Sc3TaCo4 (space group P4/mmm) by DFT (r2SCAN) → states at Fermi level with spin-orbit coupling 0.42 per eV per atom, cohesive energy with spin-orbit coupling 5.05 eV/atom
Ti2Nb3Zn2 (space group C2/m, no. 12) by DFT (r2SCAN) → magnetisation 0.20 T, spin polarisation at Fermi level -5 %